First-principles data

4H-silicon carbide, P_Si, lowest-energy configuration for each charge state | DD-r2SCAN (remark: not checked against measurements) | charge-state +1 relaxation volume, Fermi level pinned to the valence band edge: -2.6 Å³ | defect relaxation volume in charge state +1 at EF = E_CBM: -2.1 Å³ | linear strain dependence of the formation energy under in-plane biaxial tension on (001), defect charge +1, Fermi level pinned at the valence band edge: 35 meV/% | dE_f/dε (uniaxial stress ∥ [100], tensile ε > 0, q = +1, EF = E_VBM): 14 meV/%